Simulation summary

[r2SCAN] bixbyite In2O3, complex formed by a N-for-O substitution and an O vacancy, μ_tot(q = +2) = 1 μB, μ_tot(q = +1) = 0 μB, q = +2 in a metastable atomic configuration (remark: one charge is never the lowest (negative U); the host also self-traps holes; from an extrapolated curve; such barriers missed their lab check, and real ones can be far lower): Marcus barrier for hole capture in charge state +1 = 0.08 eV